LDA gives cubic perovskite HfO3Sr a bulk modulus B0 of 188 GPa. PET-MAD-S 1.6 (machine-learned potential) predicts that GeSi6Sn in R3m has a bulk modulus B0 of 77 GPa. GGA-PBEsol predicts that NaCl-type CdTe has a bulk modulus B0 of 57 GPa. In the lab, it shows a bulk modulus of 68.7 GPa (6-coordinate, high-pressure phase). PET-OMat-S (machine-learned potential) gives Mn3Sn2V3 in P-6m2 a bulk modulus B0 of 105 GPa. GGA-PBE gives Hf5SiN8 in F-43m a bulk modulus B0 of 224 GPa. SevenNet-l3i5 (machine-learned potential) predicts that AgAu2Ga in P-6m2 (remark: doubtful: it relaxed to a cell whose proportions differ from the given one's by over 8%) has a bulk modulus B0 of 95 GPa. GGA-PBEsol gives GaIn2N3 in Imm2 a bulk modulus B0 of 150 GPa. PET-OMat-S (machine-learned potential) gives C3NNb4 in Pm-3m (keeping the Zr4C3N lattice) a bulk modulus B0 of 158 GPa.